Calculations on CrCaB3O7 (Cmme) with PBE+U yield a formation enthalpy of -2.92 eV/atom.
With PET-OMat-S (machine-learned potential), we obtain for Zn6Se5Te (P3m1) a formation enthalpy of -0.66 eV/atom.